Ca2Ta2O7 (calcium tantalum oxide) (C2/m)
functional: TASK
computed E_gap: 5.87 eV

Ir4AgRh2 (Amm2)
functional: BEEF-vdW
computed E_gap: 0.00 eV

GaF3 (gallium fluoride), film, in (10-10) orientation,, about 7 Å thick, with H for the outermost F
functional: DFT (LDA)
computed E_gap: 4.45 eV

Pb2SBr2 (R-3m)
functional: DFT (LDA)
computed E_gap: 1.27 eV

(110)-oriented intermetallic TiPt surface (P4/mmm), 5.9 Å film
functional: DFT-r2SCAN
computed E_gap: 0.00 eV

Ti2Pd2In, (100) film, about 11 Å thick (on the ordered crystal's own axes)
functional: DFT-HSE06
computed E_gap: 0.00 eV

(110)-oriented intermetallic V2Ir3Al surface (P4/mmm), 3.9 Å film
functional: HSEsol+SOC
computed E_gap: 0.00 eV

Rb2WBr6 (rubidium tungsten bromide) (Fm-3m), (111) surface plane, 17.9 Å film
functional: MS-PBEl
computed E_gap: 0.00 eV

(11-20)-oriented CsRbHCl surface (R3m), 9.1 Å film
functional: DFT-HSE06
computed E_gap: 3.51 eV

Pb2ZrSnO6 (lead zirconium tin oxide) (R3)
functional: DFT-HSE06
computed E_gap: 4.14 eV

CuAgBiO3 (copper silver bismuth oxide) (Pc)
functional: r2SCANh
computed E_gap: 1.33 eV

InP (indium phosphide) (P42/mnm), (100) surface plane, 14.3 Å film
functional: r2SCAN+D3(BJ)-ATM
computed E_gap: 1.47 eV
experimental value: bulk InP (sphalerite, F-43m): band gap 1.3 eV